First-principles data

We ran BEEF-vdW on rev-vdW-DF2 geometries on an ordered monolayer of the sulfonic acid C8H18O3S (R-SO3H → RSO3* + ½ H2, R = octyl) on bare Ir(111) (remark: this kind of calculation missed its lab check) and found that its energetically most favorable coverage on a per-molecule basis (out of 3.93, 4.49 and 5.24) is 3.93 molecules/nm². We ran BEEF-vdW on rev-vdW-DF2 geometries on an ordered monolayer of the alcohol C12H26O (R-OH → RO* + H*, R = dodecyl, H* on a surface anion) on bare tetragonal SrTiO3(001), TiO2-ended (remark: this kind of calculation missed its lab check; at one density or more, protons moved, so the layer isn't quite the equation's product) and found that its grafting density σ with the lower energy per molecule (tested at 3.3 and 4.95) is 3.30 molecules/nm². When an ordered monolayer of C6H6O (R-OH → RO* + ½ H2, R = phenyl) on clean NiAl(110) is calculated with rev-vdW-DF2 (remark: this kind of calculation missed its lab check), the grafting density σ with the lower energy per molecule (tested at 3.46 and 4.33) is 4.33 molecules/nm². We ran BEEF-vdW on rev-vdW-DF2 geometries on an ordered monolayer of C6H6O (R-OH → RO* + H*, R = phenyl, H* on a surface anion) on ZrO2(001) (monoclinic, clean surface) (remark: this kind of calculation missed its lab check) and found that its grafting density σ with the lower energy per molecule (tested at 2.48 and 3.73) is 2.48 molecules/nm². When an ordered monolayer of the carboxylic acid C11H5F17O2 (R-COOH → RCOO* + ½ H2, R = 1H,1H,2H,2H-perfluorodecyl) on pristine (111) facet of Ag is calculated with optB88-vdW on rev-vdW-DF2 geometries (remark: this kind of calculation missed its lab check), the energetically most favorable coverage on a per-molecule basis (out of 2.32, 2.78 and 3.47) is 3.47 molecules/nm². We ran optB88-vdW on rev-vdW-DF2 geometries on an ordered monolayer of the thiol C6HF5S (R-SH → RS* + H*, R = pentafluorophenyl, H* on a surface anion) on bare AlN(10-10) (remark: this kind of calculation missed its lab check) and found that its energetically most favorable coverage on a per-molecule basis (out of 2.59, 3.24 and 4.32) is 3.24 molecules/nm². When an ordered monolayer of the alcohol C10H5F17O (R-OH → RO* + ½ H2, R = 1H,1H,2H,2H-perfluorodecyl) on pristine (100) facet of Cu is calculated with optB88-vdW on rev-vdW-DF2 geometries (remark: this kind of calculation missed its lab check), the energetically most favorable coverage on a per-molecule basis (out of 2.25, 2.63 and 3.16) is 2.63 molecules/nm². When an ordered monolayer of C6H6O (R-OH → RO* + ½ H2, R = phenyl) on bare TiN(100) is calculated with BEEF-vdW on rev-vdW-DF2 geometries (remark: this kind of calculation missed its lab check; at one density or more, a ring has leant over, and binds through its carbons), the energetically most favorable coverage on a per-molecule basis (out of 3.2, 3.74 and 4.48) is 3.20 molecules/nm². When an ordered monolayer of the silanetriol C11H26O4Si (O-H* + R-Si(OH)3 → O-Si(OH)2R* + H2O, R = 11-hydroxyundecyl) on 4H-SiC (0001) bearing a single OH on each uppermost Si atom is calculated with BEEF-vdW on rev-vdW-DF2 geometries (remark: this kind of calculation missed its lab check; on the hexagonally stacked one of this polytype's two terraces; the silanes aren't cross-linked), the energetically most favorable coverage on a per-molecule basis (out of 3.49, 4.07 and 4.88) is 3.49 molecules/nm². We ran optB88-vdW on rev-vdW-DF2 geometries on an ordered monolayer of the thiol C11H22S (R-SH → RS* + ½ H2, R = undec-10-enyl) on pristine (111) facet of Al (remark: this kind of calculation missed its lab check) and found that its energetically most favorable coverage on a per-molecule basis (out of 3.63, 4.15 and 4.84) is 4.15 molecules/nm². When an ordered monolayer of the sulfonic acid C4H10O3S (R-SO3H → RSO3* + H*, R = butyl, H* on a surface anion) on clean GaN(10-10) is calculated with optB88-vdW on rev-vdW-DF2 geometries (remark: this kind of calculation missed its lab check), the energetically most favorable coverage on a per-molecule basis (out of 2.43, 3.04 and 4.06) is 3.04 molecules/nm². We ran BEEF-vdW on rev-vdW-DF2 geometries on an ordered monolayer of the carboxylic acid C9H18O2 (R-COOH → RCOO* + ½ H2, R = octyl) on bare θ-TaN(0001), ending in Ta (remark: this kind of calculation missed its lab check; at one density or more, a carboxylate has bent over, and binds through its carbon too) and found that its energetically most favorable coverage on a per-molecule basis (out of 3.84, 4.48 and 5.38) is 3.84 molecules/nm². We ran r²SCAN+rVV10 on rev-vdW-DF2 geometries on an ordered monolayer of the phosphonic acid C12H27O3P (R-PO(OH)2 → RPO3H* + ½ H2, R = dodecyl) on bare Ni(111) (remark: this kind of calculation missed its lab check) and found that its energetically most favorable coverage on a per-molecule basis (out of 3.21, 3.85 and 4.81) is 4.81 molecules/nm².